DFT results

At the PET-OMAD-S (machine-learned potential) level, rhombohedral Al2 Ga5 P4 Sb3 [R3m] (biaxially strained by +2.4% in the (10-10) plane, cell otherwise fixed) shows an energy relative to the unstrained cell of 12.17 meV/atom and a mean in-plane stress, positive in tension of 3.277 GPa.
According to DFT (r2SCAN), orthorhombic ordered LaCuAl0.5Ga2.5 [Amm2] ([001] axis strained uniaxially by -1.2%) has a longest distance from Al to its first shell of neighbours of 2.660 Å and a mean transverse strain of 0.435 %.
According to DFT-PBEsol, rhombohedral In1 P1 S6 Sn1 [R3] has a calculated smallest direct gap of 0.844 eV.
At the DFT-PBEsol level, Co6Al [R-3] (at 3 GPa) shows a magnetic moment of 1.29 μB/atom.
At the DFT-PBEsol level, rhombohedral Rb3 Se1 Ta1 Te3 [R3m] shows a volume of 40.1 Å³/atom.
According to LAK, cubic Mg2 Se4 Sn1 [Fd-3m] has a hole mass (harmonic mean over directions) of 0.652 m_e.
According to rVV10, monoclinic C6H4Br2O2Se [Pc] (under 1.5 GPa) (remark: doubtful) has an electron effective mass of 0.90 m_e.
At the HSE06+D3 level, orthorhombic Cl2 H5 N1 [Imm2] (+1.8% [010]/[001] shear strain) shows a calculated band gap of 6.80 eV.